Calculated properties

- elemental silicon-I, substitutional gold atom adjacent to hydrogen in an interstitial position, charge 0, spin 1, about Cs symmetry, nucleus: Si with 1 H at 1.69 Å, 3 Si at 2.33 to 2.35 Å and 1 Au at 2.55 Å, 2.55 Å from the atom with the most spin: PBEsol on HSE06 geometries (remark: the ground state is unsure) spin density integrated over the atom's Voronoi cell 0.086 electrons
- 4H-carborundum (P63mc, No. 186), carbon-site vacancy adjacent to hydrogen in an interstitial position, 4H polytype, charge 0, spin 1/2, on the quasi-cubic site of C, about Cs symmetry, nucleus: Si with 1 H at 1.56 Å and 3 C at 1.86 to 1.88 Å, 3.26 Å from the atom with the most spin: r²SCAN on HSE06 geometries spin density integrated over the atom's Voronoi cell 0.120 electrons
- monoclinic hafnium dioxide (P21/c, No. 14), aluminum incorporated on the hafnium sublattice adjacent to hydrogen in an interstitial position, charge -1, spin 1/2, about C1 symmetry, nucleus: Hf with 7 O at 2.05 to 2.24 Å, 3.43 Å from the atom with the most spin: r²SCAN on HSE06 geometries (remark: this charge is never the stable one) spin density integrated over the atom's Voronoi cell 0.033 electrons
- beta-Si3N4 (P63/m), Sn on Si's site, charge -1, spin 1/2, about Cs symmetry, nucleus: Si with 4 N at 1.69 to 1.77 Å, 3.0 Å from the atom with the most spin, mean of 2 alike: r²SCAN on HSE06 geometries (remark: this charge is never the stable one) spin density integrated over the atom's Voronoi cell 0.004 electrons
- alpha-quartz SiO2 (P3221), interstitial Ag, charge 0, spin 1/2, about C2 symmetry, nucleus: Ag with 4 O at 2.36 to 2.58 Å and 1 Si at 2.46 Å, part of the defect and with the most spin: hybrid DFT (HSE06) (remark: this charge is never the stable one) spin density integrated over the atom's Voronoi cell 0.350 electrons, spin-up minus spin-down s occupation in the atom's PAW sphere 0.115 electrons, atomic p spin population ρp (PAW sphere) 0.012 electrons, d contribution to the site's PAW-sphere spin magnetisation -0.041 electrons, f-electron spin density integrated over the atomic PAW sphere 0.001 electrons
- zinc-blende Si0.5Ge0.5, boron incorporated on the germanium sublattice adjacent to hydrogen in an interstitial position, an ordered alloy, charge -1, spin 1/2, about C3v symmetry, nucleus: Si with 4 Ge at 2.40 to 2.41 Å, 6.79 Å from the atom with the most spin, mean of 3 alike: r²SCAN on HSE06 geometries (remark: this charge is never the stable one; probably depends on the cell's size) spin density integrated over the atom's Voronoi cell 0.002 electrons
- monoclinic gallia, manganese incorporated on the gallium sublattice, charge +1, spin 3/2, on the Ga site with 6 O at a mean 2.00 Å, about Cs symmetry, nucleus: Mn with 6 O at 1.87 to 1.97 Å, part of the defect and with the most spin: r²SCAN on HSE06 geometries spin density integrated over the atom's Voronoi cell 2.850 electrons
- monoclinic InGaZnO4 (indium gallium zinc oxide) (P2/m, No. 10), platinum incorporated on the gallium sublattice, Ga and Zn ordered in rows, charge 0, spin 1/2, about Cs symmetry, nucleus: Pt with 5 O at 2.02 to 2.18 Å, part of the defect and with the most spin: hybrid DFT (HSE06) spin density integrated over the atom's Voronoi cell 0.606 electrons, spin-up minus spin-down s occupation in the atom's PAW sphere 0.017 electrons, atomic p spin population ρp (PAW sphere) 0.008 electrons, d contribution to the site's PAW-sphere spin magnetisation 0.509 electrons